Within DFT (PBEsol), PbSnO3 with the perovskite structure (stress-free, space group R3c, pseudocubic axes a ≤ b ≤ c) (remark: the same calculation in r2SCAN+rVV10 missed its lab check; the cell is polar, so this may be a frozen ferroelectric's response) is found to have a soft-mode share of the ionic permittivity along b of 0.26 and a soft-mode share of the ionic permittivity along c of 0.26.

Within DFT-LDA, perovskite CaTiO3 with 2 substitutional N_O and 1 V_O in 8 formula units (lowest arrangement found, stress-free, space group P1, pseudocubic axes a ≤ b ≤ c) (remark: the same calculation in r2SCAN+rVV10 missed its lab check; the cell is polar, so this may be a frozen ferroelectric's response) is found to have a soft-mode share of the ionic permittivity along b of 0.17.

Within r2SCAN+rVV10, Be-substituted rocksalt MgO (5 Be_Mg per 16-f.u. cell) (one quasi-random cell, stress-free, space group P1, pseudocubic axes a ≤ b ≤ c) (remark: this method missed its lab check) is found to have a soft-mode share of the ionic permittivity along b of 0.19 and a soft-mode share of the ionic permittivity along c of 0.11.

perovskite SrTiO3 with 3 Sr replaced by La and 3 Ti by Al in a supercell of 8 formula units (one quasi-random cell, stress-free, space group P1, pseudocubic axes a ≤ b ≤ c) was studied in DFT-LDA (remark: the same calculation in r2SCAN+rVV10 missed its lab check; omits the quantum motion that keeps real SrTiO3 non-polar), where its soft-mode share of the ionic permittivity along b equals 0.14.